Simulation summary

Q: What does transition-state theory on r2SCAN+rVV10 give for the reaction [C2H3O2]* + HfCp(NMe2)3 → NMe2* + [C2H3O2]Hf(C5H5)(NMe2)2 (HfCp(NMe2)3 = (cyclopentadienyl)tris(dimethylamido)hafnium) at a full inhibitor layer of acetic acid (bound by AcOH + NH2* → C2H3O2* + NH3; 4.3 per nm²) on a-Si₃N₄ with an areal density of 4.3 per nm² for NH₂ and 4.3 per nm² for NH (in-plane cell area 1.16 nm², pressure of the gas 10 Pa) (remark: not checked against measurements; a higher saddle may lie on the way; its edge-sharing tetrahedra may be unusually reactive; one patch of a glass that a learned potential made; the slab has a lower form; with estimated vibrations)?
A: The log₁₀ of the Arrhenius prefactor for the surface reaction starting from the adsorbed state, in s⁻¹, at 250 °C is 11.0 and the common logarithm of the forward reaction rate coefficient (per second, from the adsorbed state) at 250 °C is -20.6.

Q: What does PBEsol + Boltzmann transport with a constant relaxation time give for Nd2CuO4-type La₂O₄Pd (r2SCAN-optimized geometry) (remark: the same calculation in r2SCAN missed its lab check on Hall coefficients for a constant mean free path; it has a gap, or nearly one, in some functional, so may be no metal; the mean Hall coefficient's sign depends on the scattering that is assumed; may not be converged; so anisotropic that a polycrystal's value can lie far from the mean; numerically unsure, as it hardly conducts in one direction)?
A: The ordinary Hall coefficient for B ∥ a and ωcτ ≪ 1 at 295 K (RH < 0 for electrons) is 1.82 ×10⁻¹⁰ m³/C, the low-field ordinary RH (295 K, H ∥ c) is -16.0 ×10⁻¹⁰ m³/C and the direction-averaged initial slope dρ_H/dB of the ordinary Hall resistivity at 295 K (negative if electron-like) is -4.13 ×10⁻¹⁰ m³/C.

Q: What does ωB97M-V without VV10//ωB97X-D3(BJ) give for gaseous W(C2H4)(CO)5 (name: pentacarbonyl(ethylene)tungsten)?
A: The dipole moment is 2.33 D.

Q: What does PBE0-D3(BJ)//ωB97X-D3(BJ) give for the gas-phase abstraction Ni(EtCp)2 + H → Ni(cyclo[C(CHCH3)CHCHCHCH])(EtCp) + H2 (remark: the same calculation in ωB97M-V missed its lab check on transition metals' reaction enthalpies)?
A: The ΔH_rxn at 298 K is -82.2 kJ mol⁻¹.

Q: What does r2SCAN+rVV10//rev-vdW-DF2 give for SiClF₂(ads) → SiF₂(ads) + Cl(ads) on hexagonal MoSi₂(10-11) (Si termination) (remark: not checked against measurements)?
A: The surface reaction energy ΔE, each adsorbate in its own cell is -0.65 eV.

Task: estimate the r2SCAN on r2SCAN+rVV10 geometries result for a surface Co atom (bonded to 7 Si, and to S of the adsorbate; 0.3 Å below the adsorbate-free surface's top heavy atom) beside intact adsorbed BuSH on (111)-oriented CoSi₂ with a bare surface ending in the atomic planes Si, Co, Si (θ = 0.91 nm⁻²).
Answer: Co Bader charge (ground state) -0.65 e and final-state partial charge on Co from Bader analysis, including the charge of the core hole -0.45 e

Q: What does r2SCAN+rVV10 on r2SCAN geometries give for an extra Co atom in amorphous Si2N2O (charge -1, Fermi level at mid-gap, mean over cells' lowest sites) (remark: not checked against measurements; a learned potential made the glass; the guest binds to a flaw of the glass in some cells; the glass settled further in some cells)?
A: The solution energy with respect to elemental bulk Co is 2.37 eV and the incorporation energy relative to an isolated Co atom is -2.53 eV.

Q: What does PBEsol give for the Σ9 (114)[1-10] STGB in fcc Au (remark: not checked against measurements; a lower structure may exist; the work of separation may be too high; may not be converged; may depend on the cell's size)?
A: The work of separation into two free surfaces is 2.08 J m-2.

Q: What does r2SCAN+rVV10 give for polar orthorhombic (Pca21) HfO2 with Mg on 3.12% of the cation sites and compensating vacancies on 1.56% of the O sites ((111) film at +3% biaxial strain, one quasi-random Hf31MgO63 cell, single domain, axis 1 the long one and 3 along the polarization as counted from fluorite) (remark: not checked against measurements)?
A: The elastic stiffness constant C11 is 218 GPa, the elastic stiffness constant C22 is 369 GPa, the elastic stiffness constant C33 is 375 GPa, the elastic stiffness constant C23 is 103 GPa, the elastic stiffness constant C13 is 45 GPa and the elastic stiffness constant C12 is 72 GPa.

Task: estimate the r2SCAN result for an In atom (bonded to 6 O; 3.77 Å from the defect) at interstitial H (charge +1; as a hydroxyl; nearest metals Ga at 2.5 Å, Ga at 2.6 Å, In at 2.7 Å, In at 3.0 Å and In at 3.0 Å) in amorphous InGaO_x (In/Ga = 1/1) (remark: such values missed their lab check, which had only other elements; a learned potential made the glass).
Answer: ¹¹⁵In NQCC (C_Q) 306 MHz and EFG tensor asymmetry 0.53

Q: What does scalar-relativistic r2SCAN give for an isolated pair of neutral Se and Br atoms (lowest electronic state found, relative to the separate atoms) (remark: not checked against measurements)?
A: The interaction potential at an internuclear distance of 1.3 Å is 40.01 eV, the interaction potential at an internuclear distance of 1.4 Å is 25.04 eV, the interaction potential at an internuclear distance of 1.5 Å is 14.98 eV, the interaction potential at an internuclear distance of 1.6 Å is 8.282 eV, the interaction potential at an internuclear distance of 1.8 Å is 1.064 eV and the interaction potential at an internuclear distance of 2 Å is -1.756 eV.

Q: What does HISS give for interstitial O in amorphous InGaZnO4 of low density (4.75 g/cm³) (at a site where it rests at charge 0 as a peroxide ion, with O bonded to In at 2.17 Å, In at 2.25 Å, and O bonded to Zn at 2.09 Å, In at 2.16 Å) (remark: a learned potential made the glass; not checked against measurements, and a related check on crystals missed; a single hole may be bound too weakly; one site in one model; includes a lasting rearrangement of the glass)?
A: The Ec − ε(0/-) is 0.68 eV, the Ec − ε(-/2-) is 1.96 eV, the acceptor ionization energy (0/-) is 2.96 eV and the ε(-/2-) − Ev is 1.69 eV.

Task: estimate the r2SCAN result for wurtzite Al₀.₆₇Sc₀.₃₃N with 16.7% B on the cation sublattice ((0001) film, +2% epitaxial strain, one Al₂₄Sc₁₆B₈N₄₈ SQS supercell) (remark: not checked against measurements).
Answer: a-axis lattice constant 3.285 angstrom and c 4.772 angstrom

Q: What does PBEsol ΔSCF on r2SCAN+rVV10 geometries give for a surface Ga atom (bonded to 3 Sb; 0.8 Å below the surface's top heavy atom; one of 6 alike) of GaSb(110) (clean surface) (remark: its calibration, in a metal, may not carry over; less sure, as electrons probably drifted into a level that the hole pulls down)?
A: The Ga 2p3/2 ionization potential (IP, relative to vacuum, aligned to one experimental line) is 1121.60 eV.

Q: What does transition-state theory on ωB97M-V//r2SCAN+rVV10 give for MoO2Cl2 adsorbed on HfO₂ (amorphous, bare surface) (in-plane cell area 1.19 nm², pressure of the gas 10 Pa) (remark: not checked against measurements; one patch of a glass that a learned potential made)?
A: The log10 of the fractional coverage of physisorbed or chemisorbed intact molecules in equilibrium with the gas at 250 °C, not counting reactions is 0.0.

Task: estimate the transition-state theory on optB88-vdW//r2SCAN+rVV10 result for the reaction Hf(NMe2)4 → Hf(NMe2)3* + NMe2* (Hf(NMe2)4 = tetrakis(dimethylamido)hafnium) at a full inhibitor layer of aniline (bound by aniline → aniline*; 1.8 per nm²) on bare Pt(111) (1.67 nm² cell, gas at 10 Pa) (remark: not checked against measurements; an unconfirmed saddle; other bonds change too; the inhibitors move aside, over an unknown barrier; the product can fall back, so it assumes a further step that takes 1 s; with estimated vibrations).
Answer: log10 of the net rate per site in s⁻¹ at 150 °C, ignoring competing reactions -12.7, log10 of the net rate per site in s⁻¹ at 250 °C, ignoring competing reactions -11.7 and log10 of the net rate per site in s⁻¹ at 350 °C, ignoring competing reactions -11.7

Task: estimate the PBE0-D3(BJ)//ωB97X-D3(BJ) result for TeH(SH) → Te(SH) + H (gas phase) (remark: not checked against measurements).
Answer: ΔE_diss(0 K) 2.49 eV

Q: What does transition-state theory with Eckart tunneling on PW6B95-D3(BJ)//ωB97X-D3(BJ) give for the gas-phase reaction of Ni(CO)₃ with HI giving the oxidative-addition product NiHI(CO)₃ (remark: the same calculation in ωB97M-V missed its lab check on rates; one step's saddle wasn't found in DFT; may be far slower at low pressure)?
A: The log10 of the high-pressure-limit rate constant (cm³ molecule⁻¹ s⁻¹) at 100 °C is -15.4, the log10 of the high-pressure-limit rate constant (cm³ molecule⁻¹ s⁻¹) at 200 °C is -14.9, the log10 of the high-pressure-limit rate constant (cm³ molecule⁻¹ s⁻¹) at 300 °C is -14.6 and the log10 of the high-pressure-limit rate constant (cm³ molecule⁻¹ s⁻¹) at 400 °C is -14.4.

Task: estimate the r2SCAN with a full core hole result for an O atom (neighbours Ga at 1.87 Å (which has 4 O), In at 2.09 Å (5 O), In at 2.10 Å (4 O); 2.35 Å from the defect) at an O vacancy (charge 0; the missing O was bonded to 3 In; nearest metals In at 1.7 Å, In at 2.1 Å, In at 2.1 Å, In at 3.1 Å and In at 3.6 Å) in amorphous indium gallium zinc oxide with an atomic ratio of In:Ga:Zn = 10:1:1 (remark: such values missed their lab check; a learned potential made the glass).
Answer: O K-edge absorption onset shift relative to the same atom without the defect -0.44 eV and shift of the intensity-weighted mean energy of the O K-edge absorption vs. the same atom with the defect absent 0.00 eV

Q: What does ωB97M-V//ωB97X-D3(BJ) give for the gas-phase dissociation Al(O2CH)⁻ (rearranged) → Al⁻ + O2CH (remark: not checked against measurements; the ion is at best metastable)?
A: The reaction energy for dissociation at 0 K is 5.16 eV.

Task: estimate the rev-vdW-DF2 result for the band of the antisymmetric C-H stretch of CH2 bonded to C and N (one mode per cell) at the reacting site after the step Si-H* + Hf(NEtMe)4 → Si-Hf(NEtMe)3* + HNEtMe on H-saturated Si(100)-2×1 (two H per dimer, one on each Si) (1.2 nm² supercell) (remark: the product may have lower forms).
Answer: average interatomic distance in the bonds that stretch 1.113 angstrom

Task: estimate the RPBE ΔSCF on r2SCAN+rVV10 geometries result for an N atom (bonded to H, C and N) of gaseous 1,2,4-triazole (single molecule in vacuum).
Answer: N 1s ionization potential (IP, relative to vacuum, aligned to one experimental line) 407.52 eV and N 1s chemical shift referenced to the nitrogen atom bonded to 3 H in the free NH₃ molecule 2.00 eV

Q: What does PBEsol ΔSCF on r2SCAN+rVV10 geometries give for a surface Mo atom (bonded to H, 2 O and 10 Mo, and to As of the adsorbate; 1.0 Å below the adsorbate-free surface's top heavy atom) beside reacted AsH3 (split into AsH (on Mo) and 2 × H (on Mo)) on Mo(110), with half a layer of O in threefold hollows (2×1) (coverage 0.89 per nm²) (remark: its lab check passed, but had no case like this; other products may be lower)?
A: The binding energy Eb of the molybdenum 3d5/2 level with respect to the Fermi energy after calibration to one experimental line is 228.30 eV and the Mo 3d5/2 BE shift from the substrate signal is 0.40 eV.

Task: estimate the r2SCAN+rVV10 result for polar orthorhombic (Pca21) ZrO2 with Y on 12.5% of the cation sites and Ta on 12.5% of the cation sites (stress-free, one quasi-random Zr24Y4Ta4O64 cell).
Answer: effective number of nearest neighbors of Y 6.7, average bond length lav of Y 2.260 angstrom, effective number of nearest neighbors of Zr 6.7, average bond length lav of Zr 2.147 angstrom, effective number of nearest neighbors of Ta 6.4 and average bond length lav of Ta 2.037 angstrom